Calculated properties

With HSE, we obtain for Li3NbO4 [C2/m] a calculated lowest direct bandgap of 5.98 eV. Calculations on PrZn3WN5 [P21] with r²SCAN (remark: 4f levels left out) yield a calculated lowest direct bandgap of 1.23 eV. Calculations on PdInF5 [P21] with r²SCAN yield a calculated lowest direct bandgap of 1.73 eV. With HSE, we obtain for Ni2CrO5 [I41/amd] a calculated lowest direct bandgap of 1.67 eV, a crystal density of 4.46 g/cm^3 and an E_compound − E_competing phases of 81 meV per atom. Calculations on Er2Al3N5 [Cmc21] with r²SCAN (remark: 4f levels left out) yield a calculated lowest direct bandgap of 3.43 eV. Calculations on GaS2 [Pbcn] with r2SCAN+rVV10 yield a calculated lowest direct bandgap of 2.07 eV. Calculations on Rh2WO6 [P42/mnm] with HSEsol yield a calculated lowest direct bandgap of 1.27 eV, a calculated fundamental gap including spin–orbit effects of 1.13 eV, a crystal density of 8.59 g/cm^3 and an E_compound − E_competing phases of -19 meV per atom. With HSE, we obtain for Fe7Al27N34 [C222] a calculated lowest direct bandgap of 2.45 eV. Calculations on Sb2TeSe2 [R3m] with HSE yield a calculated lowest direct bandgap of 0.64 eV. Calculations on NbCO4 [Cmm2] with r2SCAN+rVV10 yield a calculated lowest direct bandgap of 2.50 eV. With r2SCAN+U, we obtain for SrFe4V2O12 [R3m] a calculated lowest direct bandgap of 2.24 eV. With HSE, we obtain for Zn3RuO4 [I4/mmm] a calculated lowest direct bandgap of 1.50 eV.